Calculated properties

## BaHfZn$_{4}$ (space group P6/mmm, #191)
r²SCAN results
interband ε2 (0.5 eV): 44
interband ε2 (0.75 eV): 25
interband ε2 (1 eV): 18
interband ε2 (1.25 eV): 18
interband ε2 (1.5 eV): 17
interband ε2 (2 eV): 18

## CaAg$_{4}$Ge$_{2}$ (space group Cmmm, #65)
r²SCAN results
unscreened plasma energy of free electrons: 5.94 eV
least unscreened plasma energy over polarisations: 5.16 eV
lowest plasmon: 11.08 eV
plasmonic quality −ε1/ε2 at 633 nm: 0.55
sunlight absorbed by an opaque piece: 37 %
daylight through a 10 nm film: 36 %